At the MACE-MPA-0 (machine-learned potential) level, AuGeTe4 (C2/m) (+2.4% biaxial strain in the (010) plane) shows an E_strained − E_unstrained of 4.330 meV per atom and an average in-plane stress (tensile positive) of 0.743 GPa.
According to DFT (LDA), RbHS (P21/m) ((010) in-plane biaxial strain of +0.75%) has an E_strained − E_unstrained of 0.193 meV per atom and an average in-plane stress (tensile positive) of 0.175 GPa.
According to rVV10, Ca2AsPS6 (R3) ((0001) in-plane biaxial strain of +1%, no out-of-plane cell relaxation) has an E_strained − E_unstrained of 1.369 meV per atom and an average in-plane stress (tensile positive) of 0.888 GPa.
According to LDA+U, Zn2SiO4 (I-42m) (-0.5% uniaxial deformation along [001]) has an E_strained − E_unstrained of 0.056 meV per atom and an axial stress under uniaxial loading (tensile positive) of -0.264 GPa.